Ca₂CrRe₂O₁₂ [Pba2]
functional: DD-r2SCANH with spin-orbit coupling
difference between the lowest direct and fundamental band gaps (E_dir − E_g) in DD-r2SCANH: 0.00 eV

CdZnInSbTe2 [Cc]
functional: DD-r2SCANH with spin-orbit coupling
difference between the lowest direct and fundamental band gaps (E_dir − E_g) in DD-r2SCANH: 0.00 eV

ZnGaRhO₄ [Imma]
functional: DD-r2SCANH with spin-orbit coupling
difference between the lowest direct and fundamental band gaps (E_dir − E_g) in DD-r2SCANH: 0.00 eV

Cs₂AgTaTe₄ [C2]
functional: DD-r2SCANH with spin-orbit coupling
difference between the lowest direct and fundamental band gaps (E_dir − E_g) in DD-r2SCANH: 0.17 eV

Th(CN₂)₂ [Fddd]
functional: DD-r2SCANH with spin-orbit coupling
difference between the lowest direct and fundamental band gaps (E_dir − E_g) in DD-r2SCANH: 0.08 eV

Cs₄OCl₂ [Cmmm]
functional: DD-r2SCANH with spin-orbit coupling
difference between the lowest direct and fundamental band gaps (E_dir − E_g) in DD-r2SCANH: 0.15 eV

Cs3KHf2O6 [Pmc21]
functional: DD-r2SCANH with spin-orbit coupling
difference between the lowest direct and fundamental band gaps (E_dir − E_g) in DD-r2SCANH: 0.00 eV

Si2P2S [Cmc21]
functional: DD-r2SCANH
difference between the lowest direct and fundamental band gaps (E_dir − E_g) in DD-r2SCANH: 0.02 eV